DFT results

Task: estimate the HSE03 result for L12 TiAl₃ [Pm-3m, #221] ((001) in-plane biaxial strain of +1%, no out-of-plane cell relaxation).
Answer: computed Eg 0.0 eV
Experimentally, unstrained TiAl3 (phase not stated) has a band gap of 0 eV (metallic, no gap).

Q: What does evGW0@r²SCAN give for NaHS [I4/m, #87] (under biaxial strain of -2.4% in the (001) plane)?
A: The computed Eg is 5.3 eV.

Task: estimate the SCAN+rVV10 result for Al₂BPAs₂ [P3m1, #156] (6 GPa).
Answer: computed Eg 0.8 eV

Q: What does HSE06 give for Al₂Si₂O₇ [C2/m, #12]?
A: The computed Eg is 7.3 eV.

Task: estimate the PBEsol result for Mg₂Cd₃SeTe₄ [R3m, #160] ((10-10) in-plane biaxial strain of +2.4%, no out-of-plane cell relaxation).
Answer: computed Eg 0.4 eV

Q: What does optB88-vdW give for intermetallic Mg₃Y₂Lu [P4/mmm, #123]?
A: The computed Eg is 0.0 eV.

Q: What does HSE06 give for Ga₃SbN₂ [Cmc2₁, #36]?
A: The computed Eg is 1.4 eV.

Task: estimate the HSE06 result for delta-AuSn ([0001] axis strained by +1%, remaining dimensions unchanged).
Answer: computed Eg 0.0 eV
In the lab, unstrained AuSn (B8_1, P63/mmc) shows a band gap of 0 eV (a metal, no gap).

Task: estimate the HSE06 result for strontium calcium antimonide (SrCa₂Sb₂) [P-3m1, #164] (at the lattice parameters of SrCa₂As₂).
Answer: computed Eg 1.7 eV

Task: estimate the rSCAN result for intermetallic HfTaWMo [Pmmm, #47].
Answer: computed Eg 0.0 eV

Q: What does LDA give for magnesium lead tin selenide (MgPb₂SnSe₄) [C2/m, #12] (1 GPa)?
A: The computed Eg is 0.2 eV.

Q: What does HSE06 give for K2SO3 [P-3m1]?
A: The computed Eg is 6.4 eV.

Q: What does HSE06+D3(BJ) give for Sn₂PtS₄Se₂ [P3m1, #156]?
A: The computed Eg is 1.1 eV.

Q: What does HSE06 give for ZnCdGa4O8 [C2/m]?
A: The computed Eg is 2.7 eV.

Task: estimate the HSE06 result for KNa₂POS₃ [Cm, #8] (1.5 GPa).
Answer: computed Eg 4.3 eV

Task: estimate the TASK result for Zn₅S₄Te [Imm2, #44].
Answer: computed Eg 2.6 eV